Simulation summary

Calculations on N_O in C-type scandium(III) oxide (in the q = -1 charge state) with r²SCAN (remark: such values missed their lab check, which had only other elements) yield an initial-state Sc 2p binding-energy shift from the perfect crystal (one atom 2.0 Å from the defect's centre) of -0.75 eV, an initial-state Sc 2p binding-energy shift from the perfect crystal (mean over 2 atoms 2.1 Å from the defect's centre, the lower in value of 2 sorts there) of -0.77 eV and an initial-state Sc 2p binding-energy shift from the perfect crystal (one atom 2.1 Å from the defect's centre, the higher in value of 2 sorts there) of -0.67 eV.